Compound, Symmetry, System, Method, Result
GaRh12Sb11Se12, P3, (10-10) surface, r2SCAN+rVV10, surface energy γ 1.4 J/m^2
LiLa₃Ta₂O₈F₄, C2/c, -, r²SCAN, bulk modulus 109 GPa
In₂(CN₂)₃, Pnnm, -, r²SCAN, net spin moment 0.0 Bohr magnetons per atom
Pd₂InSe, Fm3̄m, -, r²SCAN, net spin moment 0.0 Bohr magnetons per atom